O vacancy near the Si(001)/nitrided SiO2 interface, distance to interface 1 = 0.1 Å, in a-SiO2, Si coordination number 2
functional: DFT-HSE06
remark: one site in one model
net spin moment (charge state 0): 0.00 μB
shortest distance across the vacancy, Si-Si (charge state 0): 2.44 Å

interstitial H near the interface of SiO2 on relaxed Si0.75Ge0.25(001), z = 5.8 Å into a-SiO2 (z = 0 at interface 2), nearest bonded atoms 1 O at q = +1 and 1 Si at q = -1
functional: DFT-HSE06
remark: one site in one model; its depth differs with its charge
net spin moment (charge state +1): 0.00 μB
length of the H atom's shortest bond, to O (charge state +1): 1.001 Å
intrinsic atomic orbital (IAO) charge of the H atom (charge state +1): 0.42 e

N_O near the a-Al2O3/a-InGa3Zn2O8 interface, distance to interface 1 = 5.2 Å, in a-Al2O3, Al coordination number 4
functional: DFT-HSE06
remark: one site in one model
net spin moment (charge state +1): 0.00 μB
length of the N atom's shortest bond, to O (charge state +1): 1.560 Å
intrinsic atomic orbital (IAO) charge of the N atom (charge state +1): -0.64 e

one N atom on free-standing graphene with a 21.8° tilt boundary of pentagons and heptagons, at the transition state for permeation
functional: rev-vdW-DF2 on r2SCAN+rVV10 geometries
remark: bonds of the sheet break open
net spin moment: 0.66 μB

an O vacancy with added N near the interface of Al2O3 on GaN(0001), 0.8 Å into the amorphous Al2O3 from interface 1, the Ga face, (0001), of GaN against Al2O3
functional: DFT-HSE06
remark: one site in one model
net spin moment (charge state +1): 0.00 μB
length of the N atom's shortest bond, to O (charge state +1): 1.462 Å
intrinsic atomic orbital (IAO) charge of the N atom (charge state +1): -0.58 e

one F atom on free-standing monolayer 1H-MoS2 with two S vacancies, one in each face and as close as they can be, where it lands
functional: RPBE-D3(0) on r2SCAN+rVV10 geometries
net spin moment: 1 μB

gallium vacancy near the heterointerface of pseudomorphic Al0.25Ga0.75N grown on GaN(0001), depth 3.6 Å in GaN, interface 1 = Ga-polar (0001) GaN meeting Al0.25Ga0.75N, 4 N nearest neighbours
functional: DFT-HSE06
remark: one site in one model; the defect moves or rebonds away from this site
net spin moment (charge state +4): 1 μB
shortest distance across the vacancy, N-N (charge state +4): 1.43 Å
largest Hirshfeld spin of one atom, on N (charge state +4): 0.41 μB

Si substituting for C near the SiO2/4H-SiC interfaces on the (0001) and (000-1) faces, model 3, 3.8 Å from the SiO2/4H-SiC(0001) interface (Si face, interface 1), on the SiC side, site bonded to 4 Si
functional: DFT-HSE06
remark: one site in one model
net spin moment (charge state +2): 0.00 μB
length of the Si atom's shortest bond, to Si (charge state +2): 2.171 Å
intrinsic atomic orbital (IAO) charge of the Si atom (charge state +2): 0.04 e

Si on Hf's site near the interface of orthorhombic Hf0.5Zr0.5O2(100) on amorphous SiO2, 6.3 Å into the orthorhombic Hf0.5Zr0.5O2 from interface 1, at a site bonded to 7 O
functional: DFT-HSE06
remark: one site in one model
net spin moment (charge state -1): 1 μB
length of the Si atom's shortest bond, to O (charge state -1): 1.666 Å
intrinsic atomic orbital (IAO) charge of the Si atom (charge state -1): 1.26 e
largest Hirshfeld spin of one atom, on Si (charge state -1): 0.55 μB

single NO molecule on a suspended h-BN monolayer with a two-ring decavacancy whose 8 edge atoms are each saturated by a single H, the relaxed defect's two sides differ, and one is called the upper, in its physisorption well on the upper side on the way in
functional: HSE06-D3(BJ) on r2SCAN+rVV10 geometries
net spin moment: 1 μB
calculated gap between the filled and empty levels at Γ (in a periodic sheet of 94 atoms): 2.85 eV

In_Hf near the a-HfO2/a-InGa3Zn2O8 interface, distance to interface 2 = 0.6 Å, in a-HfO2, O coordination number 6
functional: DFT-HSE06
remark: one site in one model
net spin moment (charge state -1): 0.00 μB
length of the In atom's shortest bond, to O (charge state -1): 2.052 Å
intrinsic atomic orbital (IAO) charge of the In atom (charge state -1): 1.15 e

interstitial oxygen near the interface of SiO2 with Si0.5Ge0.5(001) pseudomorphically strained to Si, 0.9 Å deep in Si0.5Ge0.5 from interface 2, bonded to 2 Si in the 0 charge state and to 2 Si in the -2 state
functional: DFT-HSE06
remark: one site in one model; the defect moves or rebonds away from this site
net spin moment (charge state 0): 0.00 μB
length of the O atom's shortest bond, to Si (charge state 0): 1.623 Å
intrinsic atomic orbital (IAO) charge of the O atom (charge state 0): -0.92 e